DFT results

compound, symmetry, functional, computed band gap [eV]
trigonal HgGe₅Si₂SbAs, P3m1, DFT-HSE06, 0.40
MgAl3SiP5, C222, DFT-HSE06, 2.11
monoclinic PbAs₂Te₄, C2/c, DFT-HSE06, 0.98
orthorhombic SnICl, Pnma, DFT-HSE06, 3.01